First-principles data

Compound	Space group	System	observed	Functional	Computed smallest valence-to-conduction band gap at the same k-point [eV]
InAlN2	P3m1	-	Al0.5In0.5N (alloy, wurtzite, P63mc): optical gap = 2.56 eV (film, sputtered on sapphire, degenerate n-type 10^20-10^21 cm-3, Burstein-Moss shifted)	PBE0@PBE	2.290
Nb₂NaKO₆	R3m	-	-	GGA-PBEsol	2.381
SrCaGaTaO6	I-4	+2.4% biaxial strain in the (001) plane	-	GGA-PBEsol	4.155
CaBe2CS	P3m1	+3.6% biaxial strain in the (0001) plane	-	GW (G₀W₀@LDA)	3.555
LiNa₃Cl₄	P-43m	-	-	GW (G₀W₀@PBEsol)	7.963
ZnHgCd₃S₅	Cm	-	-	HSE	1.843
AlBAs2	R3m	+2.4% uniaxial strain along [1-100]	-	HSE06@PBE	0.966
ScGaAl2O6	P-3m1	-	-	GGA-PBE	3.220
AlScO₃	R-3	-	-	HSE	6.626
SnZr₃O₈	R-3	-	-	revPBE	3.694
Sr₂SiCO₆	R32	-	-	mBJ	6.113
Cs₂SiF₆	Fm-3m	lattice parameters set to Cs₂GeF₆ values	-	PBE0@PBE	10.04